DFT-r2SCAN predicts that SrRh5Si3 (Cmcm) has a theoretical band gap of 0.0 eV.
r²SCAN+U predicts that CrICl (C2/c) has a cell volume per atom of 30 Å3/atom.